Calculated properties

magnesium monoxide, oxygen vacancy migration, +2 charge state
functional: CCSD(T) embedded in RPA+
remark: not checked against measurements
E$_{mig}$ for a single NN jump of 2.97 Å: 2.21 eV